Computed values

| formula | case | functional | remark | result |
|---|---|---|---|---|
| reaction N2* → 2 N* on Si-terminated C49-TiSi2(021) (axes a < c < b) | - | rev-vdW-DF2 | this method missed its lab check | activation barrier from the adsorbed reactant 0.12 eV; energy of the transition state relative to the gas-phase reactant -0.29 eV |
| reaction Ti(NH2)(Cp)* → Ti(Cp)* + NH2* on N/Ti-terminated TiN(100) | - | r2SCAN+rVV10//rev-vdW-DF2 | the same calculation in rev-vdW-DF2 missed its lab check | activation barrier from the adsorbed reactant 1.76 eV |
| CH₂C* dissociation to CHC* + H* at the (101̄5) surface of ruthenium | - | rev-vdW-DF2 | this method missed its lab check | activation barrier from the adsorbed reactant 0.26 eV |
| SiN(CH₃)₂* dissociation to N(CH₃)₂* + Si* at the (110) surface of molybdenum | - | r2SCAN+rVV10//rev-vdW-DF2 | the same calculation in rev-vdW-DF2 missed its lab check | activation barrier from the adsorbed reactant 0.65 eV |
| dissociation of MoOCl₄* into MoOCl₃* and Cl* on the Si-terminated (112) surface of tetragonal MoSi₂ precovered with 16.9 Si/nm² | 1.24 nm² cell | rev-vdW-DF2 | this method missed its lab check on clean surfaces' barriers; the surface itself rearranges; the layer rearranges into a lower form than its reference; the layer has a lower arrangement that the search missed; the saddle has no imaginary mode on a rigid slab; counts from the reactant's rearranged layer; the saddle is mainly another motion than the bond's breaking | activation barrier from the adsorbed reactant 0.31 eV |
| CH₃CH₂CHC* dissociation to CH₃CHCHC* + H* at the (0001) surface of cobalt | - | RPBE//rev-vdW-DF2 | - | activation barrier from the adsorbed reactant 0.95 eV |
| surface reaction Al(C₂H₅)F_ads → Al(C₂H₅)_ads + F_ads on NiAl(110), Al/Ni termination | - | RPBE//rev-vdW-DF2 | the top lies below the separated reactants or products | activation barrier from the adsorbed reactant 0.61 eV |
| dissociation step *CF₃CO → *CF₃ + *CO on the (111) facet of Rh | - | RPBE//rev-vdW-DF2 | - | activation barrier from the adsorbed reactant 1.37 eV |
| surface reaction Co(CH₂CHCH₂)(CO)₃_ads → Co(CH₂CHCH)(CO)₃_ads + H_ads on CoSi(100), Co/Si termination | - | r2SCAN+rVV10//rev-vdW-DF2 | the same calculation in rev-vdW-DF2 missed its lab check; the energy of spin polarization is rev-vdW-DF2's; the slab's lower magnetic state isn't used | activation barrier from the adsorbed reactant 0.59 eV; energy of the transition state relative to the gas-phase reactant -1.76 eV |
| elementary step Ta(NH)Br₄(ad) → TaBr₄(ad) + NH(ad) on ε-TaN(101̄1) terminated by N atoms | - | optB88-vdW//rev-vdW-DF2 | the same calculation in rev-vdW-DF2 missed its lab check; the barrier may be too low, as DFT didn't follow the whole path | activation barrier from the adsorbed reactant 1.01 eV |
| CH₃N(CH₂)CH₃* dissociation to CH₃N(CH)CH₃* + H* at the (111) surface of copper | - | RPBE//rev-vdW-DF2 | - | activation barrier from the adsorbed reactant 1.09 eV |
| COH* → OH* + C* on Ni/Si-terminated NiSi(111) | - | rev-vdW-DF2 | this method missed its lab check | activation barrier from the adsorbed reactant 0.32 eV |
| CHCC(a) → CH(a) + C2(a), CoAl(110), Al/Co termination | - | rev-vdW-DF2 | this method missed its lab check; the barrier may be too low, as DFT didn't follow the whole path | activation barrier from the adsorbed reactant 0.77 eV |
| Al(C₂H₅)F₂(a) → Al(C₂H₅)F(a) + F(a) on the Al-terminated (110) face of Al₃Ta | - | rev-vdW-DF2 | this method missed its lab check; the top lies below the separated reactants or products | activation barrier from the adsorbed reactant 0.66 eV; energy of the transition state relative to the gas-phase reactant -1.50 eV |
| splitting of CHNH₂* into NH₂* and CH* on the tetragonal WSi₂(112) surface with silicon as the outermost layer | - | r2SCAN+rVV10//rev-vdW-DF2 | the same calculation in rev-vdW-DF2 missed its lab check; the surface itself rearranges | activation barrier from the adsorbed reactant 0.61 eV |
| Ir(C₂H₅)F₅(a) → IrF₅(a) + C₂H₅(a), IrAl(110), Al/Ir termination | - | r2SCAN+rVV10//rev-vdW-DF2 | the same calculation in rev-vdW-DF2 missed its lab check; only an estimate, as no saddle converged | activation barrier from the adsorbed reactant 0.84 eV |
| surface reaction MoO₂(NH₂)Cl₂(ads) → MoO₂(HCl)(NH)Cl(ads) on Mo/N-terminated β-Mo₂N(001) | - | RPBE//rev-vdW-DF2 | - | activation barrier from the adsorbed reactant 1.43 eV |
| SiH₃Br(a) → SiH₃(a) + Br(a) on the Si-terminated (110) face of Mo₃Si | - | RPBE//rev-vdW-DF2 | it probably has a faster way to split | activation barrier from the adsorbed reactant 0.19 eV; energy of the transition state relative to the gas-phase reactant -0.73 eV |